First-principles data

Task: estimate the LDA + Kubo-Greenwood on PBEsol geometries result for randomly placed Al vacancies in Ni5Al3 (space group Cmmm) (6.2 per 100 lattice sites, or 17% of the Al sites, begun with parallel moments, atoms at rest, averaged over directions).
Answer: spin-resolved residual resistivity for spin aligned with the starting magnetization 150 μΩ-cm and single-spin-channel residual resistivity ρ0 (spin antiparallel to the initial magnetisation) 150 μΩ-cm

Q: What does LDA + Kubo-Greenwood on PBEsol geometries give for random substitution of nickel by aluminum in trinickel aluminide (space group Pm-3m, #221) (2.9 per 100 lattice sites, i.e. 4% of the Ni sublattice, ferromagnetic initialization, static lattice, directionally averaged) (remark: the extrapolation to zero broadening is over 20% unsure; may be somewhat high, as the method gives the perfect crystal a resistivity too; spin-orbit coupling, which is left out, would probably raise it; any ferromagnetism of this host is weak, and may not be real)?
A: The spin-resolved residual resistivity for spin aligned with the starting magnetization is 46 μΩ-cm and the single-spin-channel residual resistivity ρ0 (spin antiparallel to the initial magnetisation) is 51 μΩ-cm.

Q: What does r2SCAN + Kubo-Greenwood on PBEsol geometries give for random substitution of cobalt by aluminum in cobalt monoaluminide (space group Pm-3m, #221) (6.1 per 100 lattice sites, i.e. 12% of the Co sublattice, ferromagnetic initialization, static lattice, directionally averaged) (remark: this functional tends to overestimate metals' moments)?
A: The spin-resolved residual resistivity for spin aligned with the starting magnetization is 83 μΩ-cm and the single-spin-channel residual resistivity ρ0 (spin antiparallel to the initial magnetisation) is 260 μΩ-cm.

Task: estimate the LDA + Kubo-Greenwood on PBEsol geometries result for antisite disorder in CoSi (space group P213) (long-range order parameter 0.90, where 1 is ordered and 0 random, begun with parallel moments, atoms at rest, averaged over directions) (remark: not checked against measurements; unreliable and perhaps mostly an artifact, as the method gives even the perfect crystal a sizable resistivity; the host has few or slow carriers, so it may be off severalfold).
Answer: spin-resolved residual resistivity for spin aligned with the starting magnetization 720 μΩ-cm and single-spin-channel residual resistivity ρ0 (spin antiparallel to the initial magnetisation) 620 μΩ-cm